Calculated properties

According to DFT (PBEsol), Ge<sub>5</sub>S<sub>2</sub>Se<sub>2</sub>Te [R3m, No. 160] (remark: doubtful) has a lattice thermal conductivity along the c axis at 300 K of 0.974 W/(m K).
According to r2SCAN+D3(BJ), TaS<sub>2</sub> [R-3m, No. 166] (-0.8% biaxial strain in the (0001) plane) has a lowest optical phonon at the zone centre (negative if imaginary) of 228.1 cm⁻¹.